Q: What does r2SCAN+rVV10 give for MoO2Br2 adsorbed on amorphous Al2O3 with 7.2 OH/nm² (simulation cell cross-section 1.11 nm²) (remark: not checked against measurements; includes a surface proton's move; one patch of a glass that a learned potential made; the slab has a lower form)?
A: The molecular adsorption energy (negative if bound) is -1.74 eV.

Q: What does transition-state theory on ωB97M-V//r2SCAN+rVV10 give for HfI4 adsorbed on a full inhibitor layer of acetylacetone (enol) (bound by Hacac + NH2* → C5H7O2* + NH3; 3.4 per nm²), less one molecule per cell, on amorphous Si3N4 with 4.3 NH2 and 4.3 NH per nm² (1.16 nm² cell) (remark: not checked against measurements; one patch of a glass that a learned potential made; the slab has a lower form; with estimated vibrations)?
A: The Arrhenius activation energy of molecular desorption (250 °C) is 1.69 eV, the log10 of the rate constant of molecular desorption in s⁻¹ (150 °C) is -2.0, the log10 of the rate constant of molecular desorption in s⁻¹ (250 °C) is 1.9 and the log10 of the rate constant of molecular desorption in s⁻¹ (350 °C) is 4.5.

Task: estimate the r2SCAN-D4/SMD//B3LYP-D4 result for the aqueous cleavage of the Si-O bond of Si(CH3)-O at a corner of the cage Si4O6, whose other corners bear H (a cluster model of a low-k organosilicate) by H3PO4 (3 additional explicit water molecules, 1 M etchant, associative mechanism) (remark: this method missed its lab check; in ωB97M-V/SMD it lies below a neighboring minimum, so is no barrier from that side).
Answer: Gibbs energy of the first transition state relative to the separated reactants (Si-O forms and H transfer, 25 °C) 54.1 kJ/mol

Q: What does transition-state theory on optB88-vdW//r2SCAN+rVV10 give for tetrakis(tert-butoxo)hafnium adsorbed on a full inhibitor layer of acetylacetone (enol) (bound by Hacac → C5H7O2* + ½ H2; 2.7 per nm²) on bare W(110) (1.48 nm² cell, gas at 10 Pa) (remark: not checked against measurements; with estimated vibrations)?
A: The log10 of the equilibrium fractional coverage by the intact molecule, ignoring reactions (250 °C) is -7.0.

Task: estimate the a collision-limit estimate on ωB97M-V//PBE0-D3(BJ) result for the gas-phase reaction GaHEt2 → GaEt2 + H (remark: not checked against measurements).
Answer: log10 of an upper bound on the high-pressure rate constant in s⁻¹ (200 °C) -20.7, log10 of an upper bound on the high-pressure rate constant in s⁻¹ (300 °C) -14.3 and log10 of an upper bound on the high-pressure rate constant in s⁻¹ (400 °C) -9.7

Task: estimate the ωB97M-V/SMD//B3LYP-D4 result for the second transition state for Si–O bond cleavage by aqueous F⁻ in the SiO2 cluster model Si(OSiH3)(OH)F-OSiH3 (3 further explicit waters, etchant at 1 mol/L, associative path; at this point: Si-O breaks).
Answer: Si-O Wiberg bond order (bond to the leaving group) 0.10, intrinsic atomic orbital charge on the central Si 2.03 e and intrinsic atomic orbital charge on the leaving O -1.04 e

Task: estimate the transition-state theory on r2SCAN+rVV10 result for H2 adsorbed on a full inhibitor layer of acetylacetone (enol) (bound by Hacac + OH* → C5H7O2* + H2O; 3.1 per nm²) on amorphous Ta2O5 with 4.7 OH per nm² (1.27 nm² cell) (remark: this method missed its lab check on layers' densities and losses; one patch of a glass that a learned potential made; the slab has a lower form).
Answer: Arrhenius activation energy of molecular desorption (250 °C) 0.00 eV, log10 of the prefactor of molecular desorption in s⁻¹ (250 °C) 12.5, log10 of the rate constant of molecular desorption in s⁻¹ (150 °C) 12.5, log10 of the rate constant of molecular desorption in s⁻¹ (250 °C) 12.5, log10 of the rate constant of molecular desorption in s⁻¹ (350 °C) 12.5 and log10 of the rate constant of molecular desorption in s⁻¹ (450 °C) 12.5

Task: estimate the HSE06 on r2SCAN geometries result for an O atom (bonded to 2 In and 1 Ga; 2.90 Å from the defect) at an O vacancy holding one H (charge +1; as H on metal; the missing O was bonded to 2 In and 1 Ga; nearest metals In at 1.9 Å, In at 2.1 Å, Ga at 2.6 Å, Ga at 3.1 Å and Ga at 3.3 Å) in amorphous In-Ga-O with In:Ga = 2:1 (remark: such values missed their lab check; a learned potential made the glass).
Answer: quadrupole coupling C_Q of ¹⁷O 5.47 MHz

Q: What does RPBE at r2SCAN's lattice give for the (Ge_{Si} + Al_{Si}) complex in low quartz (silicon(IV) oxide) (charge -1, C1 symmetry, local vibrational mode: the only one, mostly of atoms other than the defect's Al, in a phonon gap) (remark: its lab check passed, but had no case like this)?
A: The harmonic wavenumber is 912 cm-1.

Task: estimate the r2SCAN+rVV10 result for antipolar orthorhombic (Pbca) ZrO2 with Gd on 3.12% of the cation sites, Ga on 3.12% of the cation sites and compensating vacancies on 1.56% of the O sites (stress-free, one quasi-random Zr30GdGaO63 cell).
Answer: effective coordination number of O 3.4 and mean bond length of O 2.141 Å

Task: estimate the rev-vdW-DF2 on r2SCAN+rVV10 geometries result for one Ar atom in hydrogenated amorphous silicon carbonitride (SiCN:H) with 21% H (modelled as Si46N32C26H28) (at one cell's bottleneck, in a ring of 8 Si, 4 C and 4 N atoms, centred 1.57 Å from the nearest atom of the undisturbed glass, closest contact Ar to H 2.12 Å) (remark: not checked against measurements; the glass is a bond-switching model).
Answer: barrier to permeation (highest point of the easiest path through the glass, relative to the free gas) 2.10 eV and barrier to diffusion (highest point of the easiest path through the glass, relative to the lowest site) 2.38 eV

Q: What does transition-state theory on HSE06-D3(BJ)//r2SCAN+rVV10 with a CCSD(T) cluster correction give for the etch step (*Ge)GeCl3 + Cl(g) → *Ge• + GeCl4(g) (Cl• breaking the last Ge-Ge back bond; once the site has reacted with 2 Cl2) on Si0.5Ge0.5(100)-(2×1) surface, each dimer atom capped by one Cl (starting bonds around one Ge of the site, in Å: r(Ge–Cl) = 2.17, 2.17 and 2.18, r(Ge–Ge) = 2.57, lateral cell area 1.22 nm²) (remark: this method missed its lab check on barriers; a lower path may exist; includes the strain of a crowded layer; one random arrangement of the alloy; semilocal DFT tends to lower or remove radicals' barriers; without the halogen atom's spin-orbit coupling)?
A: The log10 of the rate of crossing the barrier in s⁻¹ (from the gas at 1 Torr, per free site, 25 °C) is -4.5, the log10 of the rate of crossing the barrier in s⁻¹ (from the gas at 1 Torr, per free site, 250 °C) is -0.8 and the log10 of the rate of crossing the barrier in s⁻¹ (from the gas at 1 Torr, per free site, 600 °C) is 1.3.

Task: estimate the ωB97M-V//ωB97X-D3(BJ) result for the gas-phase dissociative ionization e⁻ + Mg(NEtMe)(OH) → Mg(OH) + NEtMe⁺ (rearranged) + 2 e⁻ (remark: not checked against measurements).
Answer: thermochemical threshold energy at 0 K 8.15 eV

Task: estimate the r2SCAN + a Boltzmann size-effect model result for Cu2ScSi2 (I4/mmm, No. 139) ((100)-oriented single crystal, current direction [010], completely diffuse boundary scattering at the surfaces) (remark: not checked against measurements; its bulk resistivity comes from a calculation that missed its lab check).
Answer: square-wire resistivity at 295 K (5 nm wide) 47.8 μΩ cm, square-wire resistivity at 295 K (10 nm wide) 28.6 μΩ cm and square-wire resistivity at 295 K (20 nm wide) 18.6 μΩ cm

Task: estimate the LAK ΔSCF on r2SCAN geometries result for an O atom (bonded to 2 Al at 1.83 to 1.91 Å and 1 Y at 2.26 Å; bonded to the added Y; 4.2 Å into the amorphous Al2O3 from the electrode's outer plane) at Y on Al's site (3.6 Å into the amorphous Al2O3 from the electrode's outer plane) in a stack of amorphous Al2O3 film with TiN(001) top and bottom electrodes and 5.2 × 10¹⁴ cm⁻² of extra oxygen (remark: atoms' shifts narrowly missed their lab check; one small model of the interface; the stack has a lower, rebuilt form; includes a wider rearrangement of the stack; atoms move off their sites; the shift's zero is unsure by a few tenths of an eV).
Answer: core-level O 1s binding-energy shift (relative to the mean line 3 to 5.5 Å from the metal in the amorphous Al2O3 without the defect) -0.83 eV

Q: What does ωB97M-V without VV10//ωB97X-D3(BJ) give for gaseous TiClI (name: chloroiodotitanium) (remark: not checked against measurements)?
A: The mean static electronic polarizability is 12.8 Å³.

Task: estimate the DFT (r2SCAN) result for a Ga atom (with a share of the trapped electrons; neighbours O at 1.86, 1.86 and 2.10 Å; nearest metal Ga at 2.38 Å; 2.36 Å from the defect) at interstitial H (charge -1; as a hydroxyl; nearest metals Ga at 2.4 Å, Ga at 2.4 Å, Ga at 2.5 Å, Ga at 2.5 Å and Ga at 2.6 Å) in amorphous Ga-Zn oxide (Ga:Zn = 2:1) (remark: a learned potential made the glass; metals trap two of the electrons, and in HSE06 such forms are almost never as stable as charge +1).
Answer: gain of s electrons in the atom's sphere (relative to the same atom without the defect) 0.11

Task: estimate the r2SCAN+rVV10 result for a Ti atom (in Cl2Ti; bonded to 2 Cl, and to 4 Ir of the surface) of the adsorbed product of the step TiCl3* → TiCl2* + Cl* (earlier: TiCl4 dissociates at its bond to Cl) on pristine Ir(111) (adsorbate coverage of 0.98 per nm²) (remark: the product may have lower forms).
Answer: shortest bond length Ti-Cl 2.22 Å, longest bond length Ti-Cl 2.31 Å, shortest bond length Ti-Ir (to the surface) 2.40 Å, longest bond length Ti-Ir (to the surface) 3.20 Å and height above the adsorbate-free surface's top heavy atom 2.0 Å

Task: estimate the PBE0-D3(BJ)//ωB97X-D3(BJ) result for the gas-phase dissociative electron attachment e⁻ + CH2OMe → OCH3 + CH2⁻ (parent molecule: methoxymethyl radical) (remark: not checked against measurements).
Answer: thermochemical threshold energy at 0 K 3.52 eV

Q: What does hybrid DFT (HSE06) give for HfO2:Pr (12.5 cat%) in the monoclinic P21/c phase with compensating V_O on 3.12% of sites (fully relaxed, single Hf28Pr4O62 SQS) (remark: not checked against measurements; 4f levels left out)?
A: The calculated band gap (counting any defect levels) is 5.34 eV.

Task: estimate the rev-vdW-DF2 result for atomic oxygen adsorbed on the silicon-terminated (10-12) surface of TaSi2 (1.0 O/nm², most stable site).
Answer: height of O above the clean surface's top atoms -0.10 Å, distance from O to the nearest Si 1.74 Å, distance from O to the nearest Ta 2.11 Å and Bader charge of O -1.38 e

Q: What does rev-vdW-DF2 give for the reaction RuO(OH)* → RuO* + OH* on Ru(10-11) (remark: this method missed its lab check)?
A: The activation barrier from the adsorbed reactant is 0.67 eV.

Task: estimate the RPBE//rev-vdW-DF2 result for an adlayer of CN on Mo/N-terminated β-Mo2N(001) (1.08 nm² cell) (remark: not checked against measurements; the surface itself rearranges; at best metastable in rev-vdW-DF2; a forced packing, past saturation).
Answer: mean formation energy per adsorbate (14.8 per nm², against CH4(g), NH3(g) and H2(g)) 3.84 eV

Q: What does PBE0-D3(BJ)//ωB97X-D3(BJ) give for gaseous CaCl (name: calcium monochloride) (remark: not checked against measurements)?
A: The vertical ionization energy is 6.05 eV, the adiabatic ionization energy is 5.98 eV, the vertical electron affinity is 1.09 eV, the adiabatic electron affinity is 1.14 eV and the anion vertical detachment energy is 1.17 eV.